DFT results

When ordered Sn0.5GeSi1.5C (space group Pm) is calculated with DFT-PBEsol, the reflectance R at λ = 589 nm is 44.37 %, the RI at 589 nm is 3.717, the k (589 nm) is 2.116, the RI at 193 nm is 1.123 and the k (193 nm) is 2.688.